DFT results

amorphous In2O3, In atom (bonded to 6 O; 2.84 Å from the defect) at interstitial H (charge -1; as H on metal; nearest metals In at 1.9 Å, In at 2.0 Å, In at 2.8 Å, In at 3.3 Å and In at 3.6 Å) by r²SCAN (remark: such values missed their lab check, which had only other elements; a learned potential made the glass; usually not the lowest form at this charge) → C_Q(¹¹⁵In) -260 MHz, asymmetry parameter of the nuclear quadrupole interaction 0.76
amorphous indium gallium zinc oxide with an atomic ratio of In:Ga:Zn = 3:1:1, In atom (bonded to 5 O; 3.77 Å from the defect) at an O vacancy (charge 0; the missing O was bonded to 3 In; nearest metals In at 1.7 Å, In at 1.9 Å, In at 2.0 Å, In at 3.6 Å and Zn at 3.7 Å) by HSE06 on r2SCAN geometries (remark: such values missed their lab check, which had only other elements; a learned potential made the glass) → C_Q(¹¹⁵In) -243 MHz
amorphous indium zinc oxide with an atomic In:Zn ratio of 5:1, In atom (bonded to 6 O; 3.28 Å from the defect) at interstitial H (charge +1; as a hydroxyl; nearest metals Zn at 2.3 Å, Zn at 2.3 Å, In at 2.5 Å, In at 2.6 Å and In at 2.7 Å) by r²SCAN (remark: such values missed their lab check, which had only other elements; a learned potential made the glass) → C_Q(¹¹⁵In) -148 MHz, asymmetry parameter of the nuclear quadrupole interaction 0.73
amorphous indium gallium zinc oxide with an atomic ratio of In:Ga:Zn = 4:1:1, In atom (bonded to 5 O; 3.46 Å from the defect) at interstitial H (charge -1; as H on metal; nearest metals Zn at 1.6 Å, In at 2.4 Å, Ga at 2.9 Å, In at 3.0 Å and In at 3.0 Å) by r²SCAN (remark: such values missed their lab check, which had only other elements; a learned potential made the glass; usually not the lowest form at this charge) → C_Q(¹¹⁵In) -211 MHz, asymmetry parameter of the nuclear quadrupole interaction 0.71
amorphous indium gallium zinc oxide with an atomic ratio of In:Ga:Zn = 5:1:3, In atom (bonded to 5 O; 3.29 Å from the defect) at an O vacancy with one H 2.5 Å away (charge -1; as H on metal; the missing O was bonded to 2 In, 1 Ga and 1 Zn; the metals nearest to the vacant site are In at 1.8 Å, In at 1.9 Å, In at 2.7 Å, In at 3.3 Å and Ga at 3.6 Å) by LAK on r2SCAN geometries (remark: such values missed their lab check, which had only other elements; a learned potential made the glass; it may ionize in a larger cell; metals trap two of the electrons, and in HSE06 such forms are almost never as stable as charge +1) → C_Q(¹¹⁵In) -207 MHz
amorphous indium gallium zinc oxide with an atomic ratio of In:Ga:Zn = 2:3:1, In atom (bonded to 6 O at 2.14 to 2.21 Å), undefected host, quenched structure no. 7 by HSE06 on r2SCAN geometries (remark: such values missed their lab check, which had only other elements; a learned potential made the glass) → C_Q(¹¹⁵In) 94 MHz
amorphous indium gallium oxide with an atomic In:Ga ratio of 1:1, In atom (bonded to 5 O; 3.03 Å from the defect) at interstitial H (charge -1; as H on metal; nearest metals Ga at 1.8 Å, In at 2.1 Å, In at 2.3 Å, In at 3.0 Å and Ga at 3.3 Å) by HSE06 on r2SCAN geometries (remark: such values missed their lab check, which had only other elements; a learned potential made the glass; usually not the lowest form at this charge) → C_Q(¹¹⁵In) 306 MHz
amorphous indium gallium zinc oxide with an atomic ratio of In:Ga:Zn = 10:1:1, In atom (bonded to 6 O; 3.81 Å from the defect) at an O vacancy (charge +2; the missing O was bonded to 2 In and 1 Zn; nearest metals Zn at 1.9 Å, In at 2.2 Å, In at 2.3 Å, In at 3.2 Å and In at 3.5 Å) by r²SCAN (remark: such values missed their lab check, which had only other elements; a learned potential made the glass) → C_Q(¹¹⁵In) 200 MHz, asymmetry parameter of the nuclear quadrupole interaction 0.39
amorphous indium zinc oxide with an atomic In:Zn ratio of 2:1, In atom (bonded to 6 O; 3.69 Å from the defect) at an O vacancy with one H 3.1 Å away (charge -1; as H on metal; the missing O was bonded to 3 In; the metals nearest to the vacant site are In at 1.5 Å, In at 2.1 Å, In at 2.4 Å, Zn at 2.4 Å and In at 3.6 Å) by LAK on r2SCAN geometries (remark: such values missed their lab check, which had only other elements; a learned potential made the glass; it may ionize in a larger cell; metals trap two of the electrons, and in HSE06 such forms are almost never as stable as charge +1; includes a lasting rearrangement of the glass) → C_Q(¹¹⁵In) 196 MHz
amorphous indium zinc oxide with an atomic In:Zn ratio of 1:3, In atom (neighbours O at 2.14, 2.16, 2.19, 2.26, 2.32 and 2.37 Å; nearest metal Zn at 3.03 Å; 2.49 Å from the defect) at interstitial H (charge +1; as a hydroxyl; nearest metals Zn at 2.3 Å, In at 2.5 Å, In at 2.5 Å, In at 2.7 Å and In at 2.8 Å) by HSE06 on r2SCAN geometries (remark: such values missed their lab check, which had only other elements; a learned potential made the glass) → C_Q(¹¹⁵In) 36 MHz, asymmetry parameter of the nuclear quadrupole interaction 0.37
amorphous indium zinc oxide with an atomic In:Zn ratio of 1:1, In atom (bonded to 6 O at 2.09 to 2.31 Å), undefected host, quenched structure no. 7 by HSE06 on r2SCAN geometries (remark: such values missed their lab check, which had only other elements; a learned potential made the glass) → C_Q(¹¹⁵In) 144 MHz
amorphous indium gallium zinc oxide with an atomic ratio of In:Ga:Zn = 5:1:6, In atom (bonded to 6 O; 3.82 Å from the defect) at interstitial H (charge -1; as H on metal; nearest metals Zn at 1.6 Å, Zn at 1.9 Å, In at 2.0 Å, Zn at 2.2 Å and In at 3.4 Å) by r²SCAN (remark: such values missed their lab check, which had only other elements; a learned potential made the glass; usually not the lowest form at this charge) → C_Q(¹¹⁵In) -116 MHz, asymmetry parameter of the nuclear quadrupole interaction 0.87
amorphous indium zinc oxide with an atomic In:Zn ratio of 1:2, In atom (bonded to 6 O; 2.71 Å from the defect) at interstitial H (charge -1; as a hydroxyl; nearest metals Zn at 2.2 Å, Zn at 2.2 Å, Zn at 2.6 Å, In at 2.7 Å and In at 2.9 Å) by LAK on r2SCAN geometries (remark: such values missed their lab check, which had only other elements; a learned potential made the glass; it may ionize in a larger cell; metals trap two of the electrons, and in HSE06 such forms are almost never as stable as charge +1) → C_Q(¹¹⁵In) 199 MHz
amorphous InGaZnO4, In atom (bonded to 6 O; 2.93 Å from the defect) at an O vacancy with one H 2.3 Å away (charge -1; as H on metal; the missing O was bonded to 1 In and 2 Ga; the metals nearest to the vacant site are Ga at 1.5 Å, Zn at 1.6 Å, Zn at 2.3 Å, Ga at 2.5 Å and Ga at 3.0 Å) by HSE06 on r2SCAN geometries (remark: such values missed their lab check, which had only other elements; a learned potential made the glass; metals trap two of the electrons, and in HSE06 such forms are almost never as stable as charge +1; the sign means little, as η is near 1) → C_Q(¹¹⁵In) 158 MHz
amorphous indium gallium oxide with an atomic In:Ga ratio of 2:1, In atom (bonded to 6 O at 2.12 to 2.36 Å) (the lower in coupling of 2 such), undefected host, quenched structure no. 3 by r²SCAN (remark: such values missed their lab check, which had only other elements; a learned potential made the glass; the sign means little, as η is near 1) → C_Q(¹¹⁵In) -178 MHz, asymmetry parameter of the nuclear quadrupole interaction 0.97
amorphous In-Ga-Zn oxide (In:Ga:Zn = 2:1:3), In atom (bonded to 6 O; to 5 O without the defect; 3.64 Å from the defect) at interstitial H (charge -1; as a hydroxyl; nearest metals Zn at 2.5 Å, Ga at 2.7 Å, Zn at 2.7 Å, In at 2.9 Å and In at 2.9 Å) by HSE06 on r2SCAN geometries (remark: such values missed their lab check, which had only other elements; a learned potential made the glass; it may ionize in a larger cell; metals trap two of the electrons, and in HSE06 such forms are almost never as stable as charge +1; includes a lasting rearrangement of the glass) → C_Q(¹¹⁵In) -180 MHz
amorphous indium gallium zinc oxide with an atomic ratio of In:Ga:Zn = 1:3:2, In atom (bonded to 5 O; 3.86 Å from the defect) at an O vacancy holding one H (charge -1; as H on metal; the missing O was bonded to 2 Ga and 1 Zn; nearest metals Ga at 1.6 Å, Zn at 1.7 Å, Ga at 1.9 Å, Ga at 2.9 Å and Zn at 3.4 Å) by r²SCAN (remark: such values missed their lab check, which had only other elements; a learned potential made the glass; it may ionize in a larger cell; metals trap two of the electrons, and in HSE06 such forms are almost never as stable as charge +1) → C_Q(¹¹⁵In) 270 MHz, asymmetry parameter of the nuclear quadrupole interaction 0.56
amorphous indium gallium zinc oxide with an atomic ratio of In:Ga:Zn = 3:2:1, In atom (bonded to 5 O; to 6 O without the defect; 2.88 Å from the defect) at an O vacancy holding one H (charge -1; as H on metal; the missing O was bonded to 2 In and 2 Ga; nearest metals Ga at 1.7 Å, Ga at 1.9 Å, In at 2.9 Å, In at 3.4 Å and In at 3.4 Å) by r²SCAN (remark: such values missed their lab check, which had only other elements; a learned potential made the glass; it may ionize in a larger cell; metals trap two of the electrons, and in HSE06 such forms are almost never as stable as charge +1; includes a lasting rearrangement of the glass) → C_Q(¹¹⁵In) -228 MHz, asymmetry parameter of the nuclear quadrupole interaction 0.58
amorphous indium gallium oxide with an atomic In:Ga ratio of 3:1, In atom (neighbours O at 2.01, 2.04, 2.05, 2.23 and 2.43 Å; nearest metal Ga at 3.28 Å; 2.23 Å from the defect) at an O vacancy (charge +2; the missing O was bonded to 3 In and 1 Ga; nearest metals In at 1.9 Å, In at 2.2 Å, Ga at 2.4 Å, In at 2.6 Å and In at 3.3 Å) by r²SCAN (remark: such values missed their lab check, which had only other elements; a learned potential made the glass) → C_Q(¹¹⁵In) 270 MHz, asymmetry parameter of the nuclear quadrupole interaction 0.13
amorphous indium zinc oxide with an atomic In:Zn ratio of 1:5, In atom (bonded to 6 O; 2.76 Å from the defect) at interstitial H (charge +1; as a hydroxyl; nearest metals Zn at 2.2 Å, Zn at 2.4 Å, Zn at 2.6 Å, Zn at 2.7 Å and In at 2.8 Å) by LAK on r2SCAN geometries (remark: such values missed their lab check, which had only other elements; a learned potential made the glass) → C_Q(¹¹⁵In) -95 MHz
amorphous indium gallium zinc oxide with an atomic ratio of In:Ga:Zn = 2:1:1, In atom (bonded to 6 O; 3.97 Å from the defect) at an O vacancy with one H 2.3 Å away (charge -1; as H on metal; the missing O was bonded to 1 In, 1 Ga and 1 Zn; the metals nearest to the vacant site are Ga at 1.6 Å, In at 1.8 Å, Zn at 2.6 Å, Zn at 2.9 Å and Ga at 3.4 Å) by r²SCAN (remark: such values missed their lab check, which had only other elements; a learned potential made the glass; metals trap two of the electrons, and in HSE06 such forms are almost never as stable as charge +1) → C_Q(¹¹⁵In) 251 MHz, asymmetry parameter of the nuclear quadrupole interaction 0.63
amorphous In-Ga oxide (In:Ga = 1:2), In atom (bonded to 6 O; 3.07 Å from the defect) at an O vacancy holding two H (charge +2; as one H on metal and a hydroxyl; the missing O was bonded to 3 Ga; nearest metals Ga at 1.8 Å, Ga at 2.3 Å, Ga at 2.7 Å, Ga at 3.0 Å and Ga at 3.0 Å) by LAK on r2SCAN geometries (remark: such values missed their lab check, which had only other elements; a learned potential made the glass) → C_Q(¹¹⁵In) 316 MHz